Computed values

TiV$_{4}$W (F$\bar{4}$3m, cubic)
functional: HSE
formation energy per atom: 0.0 eV/atom

LiRuSb$_{2}$O$_{6}$ (R3, rhombohedral)
functional: rVV10
formation energy per atom: -1.4 eV/atom

Mo2PtRh (I4/mmm)
functional: HSE
formation energy per atom: -0.3 eV/atom

MgY$_{2}$SiO$_{6}$ (I4/m, tetragonal)
functional: GGA-PBEsol
formation energy per atom: -3.2 eV/atom

NbIr$_{5}$Al$_{4}$ (P4/mmm, tetragonal)
functional: HSE
formation energy per atom: -1.1 eV/atom

HfV4W (F-43m)
functional: HSE
formation energy per atom: 0.0 eV/atom

RuPtRhAl$_{3}$ (Amm2, orthorhombic)
functional: r²SCAN
formation energy per atom: -0.8 eV/atom

Cu5SnSb (P4/mmm)
functional: HSE
remark: doubtful: it relaxed to a cell whose proportions differ from the given one's by over 8%
formation energy per atom: 0.0 eV/atom

Y$_{3}$Zr$_{2}$N$_{4}$ (P$\bar{3}$m1, trigonal)
functional: LAK
formation energy per atom: -1.6 eV/atom

Cd$_{3}$Hg$_{2}$Zn$_{2}$Se$_{7}$ (R3m, rhombohedral)
functional: PET-OMat-S (machine-learned potential)
formation energy per atom: -0.5 eV/atom

NaGaSe$_{2}$O$_{8}$ (C2/m, monoclinic)
functional: r²SCAN
formation energy per atom: -1.2 eV/atom

Ru$_{2}$Ni$_{4}$AlGe$_{5}$ (I4/mmm, tetragonal)
functional: HSE
formation energy per atom: -0.3 eV/atom

CaZn$_{2}$GaSi (I4mm, tetragonal)
functional: PET-OMat-S (machine-learned potential)
formation energy per atom: -0.3 eV/atom

SrNiAuZn$_{2}$ (Cmcm, orthorhombic)
functional: MACE-MPA-0 (machine-learned potential)
formation energy per atom: -0.4 eV/atom

Ta2ZrC3 (P4/nmm)
functional: BEEF-vdW
formation energy per atom: -0.7 eV/atom

Na$_{2}$Ag$_{2}$Br$_{3}$I (P4/mmm, tetragonal)
functional: LDA
formation energy per atom: -1.1 eV/atom

TiWCoCu (Pmmm, orthorhombic)
functional: OFR2
formation energy per atom: 0.0 eV/atom

Hf$_{2}$Pt$_{3}$ (I4/mmm, tetragonal)
functional: HSE
formation energy per atom: -1.3 eV/atom

Pb$_{3}$ZnSTe$_{3}$ (Amm2, orthorhombic)
functional: PET-OMAD-S (machine-learned potential)
formation energy per atom: -0.3 eV/atom

MgHgZn$_{3}$S$_{5}$ (R3m, rhombohedral)
functional: SG4
formation energy per atom: -0.7 eV/atom

Ta$_{2}$VIr$_{3}$Rh$_{3}$Zn$_{3}$ (Imm2, orthorhombic)
functional: r²SCAN+D3(BJ)
formation energy per atom: -0.6 eV/atom

ZrPt$_{6}$Si$_{4}$ (P$\bar{6}$m2, hexagonal)
functional: HSE
formation energy per atom: -0.9 eV/atom

CsRb$_{3}$Ni$_{2}$O$_{4}$ (Amm2, orthorhombic)
functional: BEEF-vdW
formation energy per atom: -1.2 eV/atom

β-SbO2 (C2/c)
functional: BEEF-vdW
formation energy per atom: -1.4 eV/atom
expt.: Sb2O4 (phase not stated): formation enthalpy -213 kcal/mol (298 K)